DFT results

DFT (LDA) run on Zr2TiSn2Se10 (zirconium titanium tin selenide) [P3m1, No. 156], Sb_Sn center (site 1 of 2), substitution level 1/6 (remark: doubtful: it includes the strain energy of another functional's geometry) finished: substitutional energy = 0.7 eV
MS-PBEl run on wurtz-stannite Cu2HgSiS4, C_S center (site 1 of 3), substitution level 1/16 (remark: doubtful: it includes the strain energy of another functional's geometry) finished: substitutional energy = 3.3 eV